Calculated properties

crystal & symmetry & case & theory & result \\
\hline
cubic Nb$_3$Al$_2$C & P4$_1$32, no. 213 & - & r2SCAN & product λ⟨ω²⟩ of EPC constant and mean square phonon frequency in r2SCAN, with any SOC correction 281 meV²; electron-phonon-coupling-weighted log-average phonon energy 25.3 meV \\
rhombohedral ordered CdSe$_{0.5}$S$_{0.5}$ & R3m, no. 160 & temperature: 300 & Boltzmann equation in the hybrid HSE06 & average lattice thermal conductivity at 300 K (HSE06) 10.1 W m-1 K-1; LTC in the most thermally resistive direction at 300 K from the phonon Boltzmann equation at the HSE06 level 10.04 W m-1 K-1; ratio of maximum to minimum directional lattice thermal conductivity at 300 K from the Boltzmann transport equation with HSE06 1.01; mean relative phonon linewidth at 300 K (BTE, HSE06) 2.05 %; relative weight of the Wigner coherence term in κ$_{lat}$ at 300 K (BTE with the HSE06 hybrid functional) 0.81 % \\